Q: What does PBEsol give for Sn7C in P-43m?
A: The density of states within about 0.4 eV of the Fermi energy is 0.380 states/eV per atom and the ΔH$_{mix}$ from the Fd$\bar{3}$m end members Sn and C is 396.5 meV atom⁻¹.

Q: What does LDA give for Al incorporated on the Ga sublattice (Al$_{\mathrm{Ga}}$) in tetragonal Y$_{2}$Ir$_{3}$GaSi$_{4}$ in P$\bar{4}$m2 (1 out of 4)?
A: The density of states within about 0.4 eV of the Fermi energy is 0.477 states/eV per atom.